In the lab, TiCl2 (CdI2 type, P-3m1) shows a formation enthalpy of -1.781 eV/atom (298 K). According to r2SCAN+U+rVV10, TiCl2 (space group P42/mnm) has a formation energy from the elements of -1.87 eV per atom.
In experiments on WOBr4 (tetragonal, I4), the formation enthalpy is -548 kJ/mol. At the GGA-PBE level, WOBr$_4$ (space group I4, No. 79) shows a formation energy from the elements of -0.91 eV per atom.
According to GGA-PBE, La$_3$Cu$_2$AuBi$_4$ (space group I$\bar{4}$2d, No. 122) has a formation energy from the elements of -0.72 eV per atom.
At the r2SCAN+U+rVV10 level, K$_2$FeBr$_4$ (space group I$\bar{4}$2m, No. 121) shows a formation energy from the elements of -1.36 eV per atom.
At the HSE06 level, NaAlF$_4$ (space group Cmcm, No. 63) shows a formation energy from the elements of -3.48 eV per atom.
According to r²SCAN, Hf$_6$C$_5$ (space group P$\bar{3}$m1, No. 164) has a formation energy from the elements of -0.98 eV per atom.
According to r²SCAN, TiTa$_3$C$_4$ (space group I4/mmm, No. 139) has a formation energy from the elements of -0.81 eV per atom.
At the r²SCAN level, ScTaIr4Si2 (space group Amm2, no. 38) shows a formation energy from the elements of -0.85 eV per atom.
According to GGA-PBE, Y3Pt4Ga4 (space group Immm) has a formation energy from the elements of -1.03 eV per atom.
According to r²SCAN, Na$_2$CrS$_2$ (space group Cmc2$_1$, No. 36) has a formation energy from the elements of -1.10 eV per atom.
At the GGA-PBE level, KSnF$_5$ (space group P6$_3$/mmc, No. 194) shows a formation energy from the elements of -2.55 eV per atom.
According to r²SCAN, Sr$_2$NF (space group Fd$\bar{3}$m, No. 227) has a formation energy from the elements of -2.07 eV per atom.
According to r2SCAN+rVV10, Tl$_2$InGaTe$_4$ (space group I$\bar{4}$2m, No. 121) has a formation energy from the elements of -0.46 eV per atom.
According to r²SCAN, Mn$_2$BiSb (space group P6$_3$/mmc, No. 194) has a formation energy from the elements of -0.10 eV per atom.
At the r2SCAN+rVV10 level, NaSbS2 (space group P21/c) shows a formation energy from the elements of -0.81 eV per atom.
According to r²SCAN, Hf$_2$TiN$_4$ (space group Fd$\bar{3}$m, No. 227) has a formation energy from the elements of -1.71 eV per atom.
According to r2SCAN+U, Cs$_9$Cr$_5$O$_{12}$Cl$_{12}$ (space group I4/m, No. 87) has a formation energy from the elements of -1.84 eV per atom.
According to r2SCAN+U, Ni$_2$B$_6$O$_{11}$ (space group P3$_1$21, No. 152) has a formation energy from the elements of -2.34 eV per atom.
At the GGA-PBE level, La$_2$GeCl$_2$ (space group P$\bar{3}$m1, No. 164) shows a formation energy from the elements of -1.74 eV per atom.
According to r2SCAN+rVV10, Cs$_4$I$_3$Cl (space group P4/mmm, No. 123) has a formation energy from the elements of -1.91 eV per atom.
At the r2SCAN+rVV10 level, GdLu$_3$S$_6$ (space group P2$_1$/m, No. 11) shows a formation energy from the elements of -2.36 eV per atom.
According to r²SCAN, Mg$_2$NiMn$_3$O$_8$ (space group C2/m, No. 12) has a formation energy from the elements of -2.19 eV per atom.
According to r²SCAN, AgFeS$_2$ (space group P1, No. 1) has a formation energy from the elements of -0.40 eV per atom.
According to r²SCAN, Rb2LaLuO4 (space group P2/m) has a formation energy from the elements of -2.86 eV per atom.
At the r²SCAN level, LaScIrO$_6$ (space group C2/m, No. 12) shows a formation energy from the elements of -2.44 eV per atom.
At the r2SCANh level, ScBN$_2$ (space group I$\bar{4}$2d, No. 122) shows a formation energy from the elements of -1.30 eV per atom.
At the r2SCAN+rVV10 level, Li2CdAs2 (space group P63mc) shows a formation energy from the elements of -0.43 eV per atom.
At the r²SCAN level, GdRe2Si2 (space group I4/mmm) shows a formation energy from the elements of -0.48 eV per atom.
At the r²SCAN level, IrCd2 (space group Cmcm) shows a formation energy from the elements of 0.06 eV per atom.
According to r²SCAN, Yb$_2$AlGe$_2$ (space group P4/mbm, No. 127) has a formation energy from the elements of -0.71 eV per atom.
According to r²SCAN, IrP$_2$ (space group P2$_1$/c, No. 14) has a formation energy from the elements of -0.83 eV per atom.
At the r²SCAN level, GdPtAg (space group Pnma, No. 62) shows a formation energy from the elements of -0.82 eV per atom.